Computed values

Au₃AgSn₃(0001) surface (space group R3̄), 11.5 Å film
functional: r²SCAN+SOC
work function Φ: 4.4 eV

BaPdAs, (11-20) film, about 9 Å thick
functional: DFT (PBEsol)
work function Φ: 3.3 eV

NiAgF2 (space group R-3m), (11-20) surface, 7.3 Å film
functional: hybrid DFT (HSE06)
remark: doubtful
work function Φ: 3.3 eV

TaTcIrAl(110) surface (space group F4̄3m), 10.9 Å film
functional: rev-vdW-DF2
work function Φ: 4.9 eV

La₆RhCo₂(112̄0) surface (space group P3̄1m), 3.5 Å film
functional: AM05
work function Φ: 1.9 eV

HfIrCoIn(110) surface (space group F4̄3m), 6.7 Å film
functional: DFT-LDA
work function Φ: 4.7 eV

Si₂Te, neutral point defect V_Si (next to 2 Si and 2 Te) in a sheet, 24-atom cell
functional: DFT (r2SCAN)
remark: doubtful
work function Φ: 4.2 eV

UMoC₂(001) surface (space group Pnma), 16.5 Å film
functional: LDA+SOC
work function Φ: 5.0 eV

CaPtGe(101̄0) surface (space group P6̄2m), 12.1 Å film
functional: DFT (PBEsol)
work function Φ: 2.8 eV

CuPtSb(110) surface (space group Cmce), 9.8 Å film
functional: HSE12s
work function Φ: 4.6 eV

ScAg₈(110) surface (space group I4/mmm), 6.1 Å film
functional: DFT (r2SCAN)
work function Φ: 4.2 eV

HfZr₂Se₃Te₃, point defect As_Te (site 3 of 3) in a sheet, 1 in 9
functional: optB88-vdW
work function Φ: 5.5 eV

CrIr2Pd (space group R-3m), (10-10) surface, 7.7 Å film
functional: DFT (PBEsol)
work function Φ: 5.0 eV

HfIn₂, (001) film, about 13 Å thick, with Ga for the outermost In
functional: rev-vdW-DF2
work function Φ: 4.1 eV

PtNi5Al6 (space group Cmmm), (010) surface, 12.3 Å film
functional: HISS
work function Φ: 5.0 eV

Al₂Cu, (010) film, about 8 Å thick ({110} on the underlying cubic axes), with Co for the outermost Cu
functional: hybrid DFT (HSE06)
work function Φ: 4.3 eV

WNiSi, (001) film, about 10 Å thick (on the ordered crystal's own axes), with Co for the outermost W
functional: DFT (PBEsol)
work function Φ: 4.9 eV

MnCo₂Se₆ (space group C2/m), sheet, 1 layer
functional: r²SCAN+rVV10
work function Φ: 5.7 eV

Mg₄Pt₂GaSi(112̄0) surface (space group P6̄m2), 10.8 Å film
functional: v2-sregTM
work function Φ: 4.3 eV

La₃GaSi(010) surface (space group P2₁/m), 9.7 Å film
functional: hybrid DFT (HSE06)
work function Φ: 3.1 eV

MnGe₂(100) surface (space group I4/mcm), 11.7 Å film
functional: DFT (r2SCAN)
work function Φ: 4.6 eV

Ag₅Cu₄(101̄0) surface (space group P31m), 8.3 Å film
functional: DFT-LDA
work function Φ: 4.6 eV

Sc₂PtPdGa₄(010) surface (space group Amm2), 8.4 Å film
functional: hybrid DFT (HSE06)
work function Φ: 4.3 eV

HfAuCuIn(110) surface (space group F4̄3m), 9.2 Å film
functional: hybrid DFT (HSE06)
work function Φ: 4.6 eV